First-principles data

AlGa2YZn in I-4m2; r²SCAN (remark: metallic, and in good metals electrons carry most of the heat); K/G 2.21; longitudinal wave velocity 4.86 km s⁻¹; transverse wave speed c_T 2.59 km s⁻¹; average sound speed v_avg 2.89 km s⁻¹; Θ_D 326 K; amorphous limit of the lattice thermal conductivity 0.80 W m-1 K-1
Ru2CrAl in P4/mmm; r²SCAN (remark: metallic, and in good metals electrons carry most of the heat); K/G 1.63; longitudinal wave velocity 6.92 km s⁻¹; transverse wave speed c_T 4.02 km s⁻¹; average sound speed v_avg 4.46 km s⁻¹; Θ_D 564 K; amorphous limit of the lattice thermal conductivity 1.5 W m-1 K-1
LuPd2Si in Pnma; r²SCAN (remark: metallic, and in good metals electrons carry most of the heat); K/G 2.50; longitudinal wave velocity 4.66 km s⁻¹; transverse wave speed c_T 2.38 km s⁻¹; average sound speed v_avg 2.66 km s⁻¹; Θ_D 309 K; amorphous limit of the lattice thermal conductivity 0.80 W m-1 K-1
Sr3Cr2HfO9 in C2; r2SCAN+U; K/G 1.61; longitudinal wave velocity 7.15 km s⁻¹; transverse wave speed c_T 4.17 km s⁻¹; average sound speed v_avg 4.62 km s⁻¹; Θ_D 601 K; amorphous limit of the lattice thermal conductivity 1.6 W m-1 K-1
BaO20Ti11 in P-1; r2SCAN+U; K/G 1.95; longitudinal wave velocity 7.64 km s⁻¹; transverse wave speed c_T 4.21 km s⁻¹; average sound speed v_avg 4.70 km s⁻¹; Θ_D 623 K; amorphous limit of the lattice thermal conductivity 1.8 W m-1 K-1
CaIn2Pd2 in P21/m; r²SCAN (remark: metallic, and in good metals electrons carry most of the heat); K/G 2.85; longitudinal wave velocity 3.91 km s⁻¹; transverse wave speed c_T 1.91 km s⁻¹; average sound speed v_avg 2.15 km s⁻¹; Θ_D 229 K; amorphous limit of the lattice thermal conductivity 0.55 W m-1 K-1
InPd3Zr8 in P4/mmm; r²SCAN (remark: metallic, and in good metals electrons carry most of the heat); K/G 2.79; longitudinal wave velocity 4.78 km s⁻¹; transverse wave speed c_T 2.35 km s⁻¹; average sound speed v_avg 2.64 km s⁻¹; Θ_D 286 K; amorphous limit of the lattice thermal conductivity 0.70 W m-1 K-1
AuCr4V5 in P4/mmm; r²SCAN (remark: metallic, and in good metals electrons carry most of the heat); K/G 2.41; longitudinal wave velocity 5.07 km s⁻¹; transverse wave speed c_T 2.62 km s⁻¹; average sound speed v_avg 2.93 km s⁻¹; Θ_D 367 K; amorphous limit of the lattice thermal conductivity 1.0 W m-1 K-1
CaCu4Ga2Zn in R-3m; r²SCAN (remark: metallic, and in good metals electrons carry most of the heat); K/G 2.93; longitudinal wave velocity 4.22 km s⁻¹; transverse wave speed c_T 2.05 km s⁻¹; average sound speed v_avg 2.30 km s⁻¹; Θ_D 273 K; amorphous limit of the lattice thermal conductivity 0.74 W m-1 K-1
La2YMgFe in P4/mmm; r²SCAN (remark: metallic, and in good metals electrons carry most of the heat); K/G 2.22; longitudinal wave velocity 3.61 km s⁻¹; transverse wave speed c_T 1.92 km s⁻¹; average sound speed v_avg 2.14 km s⁻¹; Θ_D 206 K; amorphous limit of the lattice thermal conductivity 0.43 W m-1 K-1
Rh4Sc3 in R-3; r²SCAN (remark: metallic, and in good metals electrons carry most of the heat); K/G 3.69; longitudinal wave velocity 5.16 km s⁻¹; transverse wave speed c_T 2.30 km s⁻¹; average sound speed v_avg 2.60 km s⁻¹; Θ_D 306 K; amorphous limit of the lattice thermal conductivity 0.85 W m-1 K-1
Co3Pd5 in P4/mmm; r²SCAN (remark: metallic, and in good metals electrons carry most of the heat); K/G 2.79; longitudinal wave velocity 4.97 km s⁻¹; transverse wave speed c_T 2.45 km s⁻¹; average sound speed v_avg 2.75 km s⁻¹; Θ_D 343 K; amorphous limit of the lattice thermal conductivity 0.96 W m-1 K-1
Ba8O14PtSi2 in C2/m; r²SCAN; K/G 2.19; longitudinal wave velocity 4.61 km s⁻¹; transverse wave speed c_T 2.45 km s⁻¹; average sound speed v_avg 2.74 km s⁻¹; Θ_D 318 K; amorphous limit of the lattice thermal conductivity 0.80 W m-1 K-1
Ni2Te2Y7 in Imm2; r²SCAN (remark: metallic, and in good metals electrons carry most of the heat); K/G 2.02; longitudinal wave velocity 4.27 km s⁻¹; transverse wave speed c_T 2.33 km s⁻¹; average sound speed v_avg 2.60 km s⁻¹; Θ_D 259 K; amorphous limit of the lattice thermal conductivity 0.56 W m-1 K-1
Mg2SeTe in P4/mmm; r²SCAN; K/G 1.47; longitudinal wave velocity 4.90 km s⁻¹; transverse wave speed c_T 2.93 km s⁻¹; average sound speed v_avg 3.24 km s⁻¹; Θ_D 337 K; amorphous limit of the lattice thermal conductivity 0.73 W m-1 K-1
Ca3O12Si3V2 in P-1; r2SCAN+U; K/G 1.98; longitudinal wave velocity 8.33 km s⁻¹; transverse wave speed c_T 4.58 km s⁻¹; average sound speed v_avg 5.10 km s⁻¹; Θ_D 683 K; amorphous limit of the lattice thermal conductivity 2.0 W m-1 K-1
DyFe4Al8 in I4/mmm; r²SCAN (remark: metallic, and in good metals electrons carry most of the heat); K/G 1.34; longitudinal wave velocity 6.73 km s⁻¹; transverse wave speed c_T 4.12 km s⁻¹; average sound speed v_avg 4.55 km s⁻¹; Θ_D 554 K; amorphous limit of the lattice thermal conductivity 1.4 W m-1 K-1
Au3NbTi4 in P4/mmm; r²SCAN (remark: metallic, and in good metals electrons carry most of the heat); K/G 3.83; longitudinal wave velocity 4.27 km s⁻¹; transverse wave speed c_T 1.88 km s⁻¹; average sound speed v_avg 2.12 km s⁻¹; Θ_D 245 K; amorphous limit of the lattice thermal conductivity 0.67 W m-1 K-1
Y2NiN2 in I4/mmm; r²SCAN (remark: metallic, and in good metals electrons carry most of the heat); K/G 1.68; longitudinal wave velocity 6.68 km s⁻¹; transverse wave speed c_T 3.85 km s⁻¹; average sound speed v_avg 4.27 km s⁻¹; Θ_D 525 K; amorphous limit of the lattice thermal conductivity 1.4 W m-1 K-1
Al6VZr in P4/mmm; r²SCAN (remark: metallic, and in good metals electrons carry most of the heat); K/G 1.16; longitudinal wave velocity 8.03 km s⁻¹; transverse wave speed c_T 5.09 km s⁻¹; average sound speed v_avg 5.59 km s⁻¹; Θ_D 662 K; amorphous limit of the lattice thermal conductivity 1.6 W m-1 K-1
Cr2Se6Ta in C2/m; r2SCAN+rVV10 (remark: metallic, and in good metals electrons carry most of the heat); K/G 2.18; longitudinal wave velocity 3.05 km s⁻¹; transverse wave speed c_T 1.63 km s⁻¹; average sound speed v_avg 1.82 km s⁻¹; Θ_D 193 K; amorphous limit of the lattice thermal conductivity 0.45 W m-1 K-1
Al2Cr3NiS8 in R3m; r²SCAN; K/G 1.92; longitudinal wave velocity 6.71 km s⁻¹; transverse wave speed c_T 3.72 km s⁻¹; average sound speed v_avg 4.14 km s⁻¹; Θ_D 476 K; amorphous limit of the lattice thermal conductivity 1.2 W m-1 K-1
GaMg6O8 in Fm-3m; r²SCAN (remark: metallic, and in good metals electrons carry most of the heat); K/G 1.52; longitudinal wave velocity 8.49 km s⁻¹; transverse wave speed c_T 5.03 km s⁻¹; average sound speed v_avg 5.57 km s⁻¹; Θ_D 773 K; amorphous limit of the lattice thermal conductivity 2.2 W m-1 K-1
B4NdRh4 in P42/nmc; r²SCAN (remark: metallic, and in good metals electrons carry most of the heat); K/G 2.33; longitudinal wave velocity 6.33 km s⁻¹; transverse wave speed c_T 3.31 km s⁻¹; average sound speed v_avg 3.70 km s⁻¹; Θ_D 483 K; amorphous limit of the lattice thermal conductivity 1.4 W m-1 K-1
CuTi2O5 in C2/c; r²SCAN; K/G 2.44; longitudinal wave velocity 7.49 km s⁻¹; transverse wave speed c_T 3.86 km s⁻¹; average sound speed v_avg 4.32 km s⁻¹; Θ_D 586 K; amorphous limit of the lattice thermal conductivity 1.8 W m-1 K-1
O19Os6Pb4 in I23; r²SCAN; K/G 2.62; longitudinal wave velocity 4.57 km s⁻¹; transverse wave speed c_T 2.30 km s⁻¹; average sound speed v_avg 2.58 km s⁻¹; Θ_D 322 K; amorphous limit of the lattice thermal conductivity 0.90 W m-1 K-1
GeSi2Sr2Zn in P63/mmc; r²SCAN (remark: metallic, and in good metals electrons carry most of the heat); K/G 1.77; longitudinal wave velocity 4.71 km s⁻¹; transverse wave speed c_T 2.67 km s⁻¹; average sound speed v_avg 2.97 km s⁻¹; Θ_D 307 K; amorphous limit of the lattice thermal conductivity 0.68 W m-1 K-1
La3MnAl3Si2 in P-62m; r²SCAN (remark: metallic, and in good metals electrons carry most of the heat); K/G 1.49; longitudinal wave velocity 5.21 km s⁻¹; transverse wave speed c_T 3.10 km s⁻¹; average sound speed v_avg 3.43 km s⁻¹; Θ_D 362 K; amorphous limit of the lattice thermal conductivity 0.80 W m-1 K-1
AgCMnY2 in P4/mmm; r²SCAN (remark: metallic, and in good metals electrons carry most of the heat); K/G 1.58; longitudinal wave velocity 5.31 km s⁻¹; transverse wave speed c_T 3.11 km s⁻¹; average sound speed v_avg 3.45 km s⁻¹; Θ_D 382 K; amorphous limit of the lattice thermal conductivity 0.89 W m-1 K-1
B6Ta5 in Cmmm; r²SCAN (remark: metallic, and in good metals electrons carry most of the heat); K/G 1.34; longitudinal wave velocity 6.66 km s⁻¹; transverse wave speed c_T 4.07 km s⁻¹; average sound speed v_avg 4.50 km s⁻¹; Θ_D 609 K; amorphous limit of the lattice thermal conductivity 1.7 W m-1 K-1
Bi2FeSnO6 in P21/c; r2SCAN+U; K/G 2.61; longitudinal wave velocity 5.04 km s⁻¹; transverse wave speed c_T 2.54 km s⁻¹; average sound speed v_avg 2.85 km s⁻¹; Θ_D 360 K; amorphous limit of the lattice thermal conductivity 1.0 W m-1 K-1
AgAuBa2P2 in P-6m2; r2SCAN+rVV10; K/G 1.63; longitudinal wave velocity 4.06 km s⁻¹; transverse wave speed c_T 2.36 km s⁻¹; average sound speed v_avg 2.62 km s⁻¹; Θ_D 265 K; amorphous limit of the lattice thermal conductivity 0.56 W m-1 K-1